DFT results

slab model of the tetragonal ZrO2 (112) surface (P42/nmc, free-standing, 8 cation layers), indexed on a 3.6 × 3.6 × 5.2 Å cell, with 1 × (3 O replaced by 2 N) on each face per 37 Å² cell
functional: r2SCAN+rVV10
remark: not checked against measurements; the bare film is only metastable; it may have no barrier to the lower form; only metastable
energy of the substituted film plus released H2O minus that of the bare film plus consumed NH3, per 3 O replaced by 2 N: 4.458 eV
IP − IP_bare (each from the bulk valence band edge and averaged over both faces): -1.06 eV